crystal & symmetry & system & theory & remark & result \\
\hline
the reaction AlH2* → AlH* + H* on Al/Rh-terminated RhAl(110) & - & - & RPBE//rev-vdW-DF2 & this method puts whole depositions too far uphill & reaction energy (each species adsorbed separately) -0.04 eV \\
O-vacancy defect near the interface of an amorphous HfO₂ film on amorphous InGaZn₄O₇ & - & 0.9 Å into the amorphous InGaZn4O7 from interface 2, total charge 0, reaction: the O vacancy + H2 → 2 H on its cations & RPBE & one path at one site in one model; more than one step, with one saddle converged; not checked against measurements & energy of the transition state relative to the neutral site alone and H2 in the gas 1.60 eV \\
amorphous SiBCN (hydrogen content 8 at.%, cell composition Si₂₈B₂₄N₅₄C₈H₁₀) & - & reaction Si-C + H2 → Si-H + H-C of one molecule with one Si-C bond, at one 1.77 Å bond picked for a low transition state and for a low product, with the attacked Si bonded to 2 N and 1 C, and the leaving C to 1 B and 2 Si at angles of 110° and 117° to the bond & r2SCAN+rVV10 & not checked against measurements; the glass is a bond-switching model; this glass's gap and easiest reactions may be those of defects & energy of the molecule beside the bond before it reacts (relative to the free gas and the empty glass) -0.14 eV \\
oxygen-vacancy–hydrogen complex near the interface of an amorphous Al₂O₃ film on amorphous In₃GaZn₂O₈ & - & a-Al₂O₃ side of interface 1, d = 0.4 Å & DFT-r2SCAN & one site in one model; the passivant doesn't stay bonded at the defect; its depth differs with its charge; this method missed its lab check & O-H bond length (charge state +3) 0.974 Å; harmonic O-H stretch wavenumber (charge state +3) 3602 cm-1; anharmonic O-H stretch wavenumber (charge state +3) 3415 cm-1; harmonic O-D stretch wavenumber (charge state +3) 2622 cm-1; anharmonic O-D stretch wavenumber (charge state +3) 2523 cm-1 \\
bare Si(001)-2×1 surface & - & reaction AsH3(g) → AsH2* + H* (dissociative adsorption) at facing atoms of two dimer rows (bare Si and bare Si), 2.36 nm² supercell & RPBE//r2SCAN+rVV10 & not checked against measurements; a state with two lone dangling bonds may have a lower, spin-polarized form & reaction energy (from the separated reactants to the product) -1.48 eV \\
zinc-blende boron monophosphide & #216 & tantalum interstitial & DD-RSH-CAM & a lower state may be missing; spin-orbit coupling matters here, and is left out; less sure for a partly filled d or f shell; a charge may not be stable; this method missed its lab check & transition level above valence band (+2/+1) 0.15 eV; transition level below conduction band (+2/+1) 1.81 eV \\
wurtzite gallium mononitride & #186 & substitutional lithium impurity at the gallium site, spin-polarized, total moment 1 μB at charge state -1 and 0 μB at charge state -2 & DFT-r2SCAN & such energies were too low in their lab check & vertical emission energy if radiative (electron capture at charge -1) 1.09 eV; vertical photoionization energy (hole release from charge -1) 1.27 eV \\
fcc-Cu(110) + 1 O adatom/cell & - & A = 108 Å² per surface cell & r2SCAN + Boltzmann transport & this method missed its lab check & diffuseness 1 - p of electron scattering (share of drift momentum lost, 0 if specular) 0.395; added resistivity times thickness per surface of a thick film (averaged over current directions) 5.20 μΩ cm nm; added resistivity times thickness per surface of a thick film (current along [1-10]) 4.47 μΩ cm nm; added resistivity times thickness per surface of a thick film (current along [001]) 5.93 μΩ cm nm; diffuse-scattering cross-section per defect 31.0 Å²; rise in resistivity times thickness over the clean surface's, scaled to one defect per nm² 4.07 μΩ cm nm \\